Computed values

When rhombohedral Al2 Ga1 Lu4 O12 Sc1 (space group #146) is calculated with MACE-MPA-0 (machine-learned potential) (remark: doubtful: the cell and its end members may not have kept one structure), the formation energy referenced to the R3 phases of Lu2GaAlO6 and Lu2ScAlO6 is 2.164 meV/atom.